Calculated properties

Calculations on La2Rh3ZnSi4 in P-4m2, No. 115 with r²SCAN yield a La 5d electron count per atom (filled states) of 2.3, a lanthanum 5d band centre (filled states only, Fermi level at zero) of -2.66 eV, a La 4f electron count per atom (filled states) of 0.2, a lanthanum 4f band centre (filled states only, Fermi level at zero) of -1.86 eV, a Rh 4d electron count per atom (filled states) of 8.4 and a rhodium 4d band centre (filled states only, Fermi level at zero) of -2.79 eV.
Calculations on beta-Sb2Te3 with r2SCAN+rVV10 yield a Te 5p electron count per atom (filled states) of 4.2 and a tellurium 5p band centre (filled states only, Fermi level at zero) of -3.27 eV.
With r²SCAN, we obtain for Pd9CuBi2 in P4/mmm a Bi 6p electron count per atom (filled states) of 2.9 and a bismuth 6p band centre (filled states only, Fermi level at zero) of -4.52 eV.
Calculations on Ba3PdIn2 in C2/c, No. 15 with r²SCAN yield a Ba 5p electron count per atom (filled states) of 6.0, a barium 5p band centre (filled states only, Fermi level at zero) of -14.22 eV, a Pd 4d electron count per atom (filled states) of 9.6, a palladium 4d band centre (filled states only, Fermi level at zero) of -2.62 eV, an In 5s electron count per atom (filled states) of 1.5 and an indium 5s band centre (filled states only, Fermi level at zero) of -5.27 eV.
Calculations on Ag7S2ClF2 in Imm2, No. 44 with r²SCAN yield an Ag 4d electron count per atom (filled states) of 9.8, a centroid of the occupied Ag 4d PDOS (E_VBM = 0) of -3.09 eV, a S 3p electron count per atom (filled states) of 4.9, a centroid of the occupied S 3p PDOS (E_VBM = 0) of -3.36 eV, a Cl 3p electron count per atom (filled states) of 5.7 and a centroid of the occupied Cl 3p PDOS (E_VBM = 0) of -2.71 eV.
Calculations on Cs4AcPa3O12 in Im-3m with r²SCAN yield a Cs 5p electron count per atom (filled states) of 5.9, a cesium 5p band centre (filled states only, Fermi level at zero) of -6.35 eV, an Ac 6d electron count per atom (filled states) of 1.2, an actinium 6d band centre (filled states only, Fermi level at zero) of -2.80 eV, an Ac 5f electron count per atom (filled states) of 0.5 and an actinium 5f band centre (filled states only, Fermi level at zero) of -2.29 eV.
With r2SCAN+rVV10, we obtain for K3WS4 in Pnma, No. 62 a K 3p electron count per atom (filled states) of 6.0, a centroid of the occupied K 3p PDOS (E_VBM = 0) of -15.04 eV, a W 5d electron count per atom (filled states) of 4.7, a S 3p electron count per atom (filled states) of 4.8 and a centroid of the occupied S 3p PDOS (E_VBM = 0) of -3.88 eV.
With r²SCAN, we obtain for Sr2MnPt3Si4 in P-4m2, No. 115 a Mn 3d electron count per atom (filled states) of 5.6, a manganese 3d band centre (filled states only, Fermi level at zero) of -2.97 eV, a Pt 5d electron count per atom (filled states) of 9.0, a platinum 5d band centre (filled states only, Fermi level at zero) of -4.13 eV, a Si 3p electron count per atom (filled states) of 3.1 and a silicon 3p band centre (filled states only, Fermi level at zero) of -3.42 eV.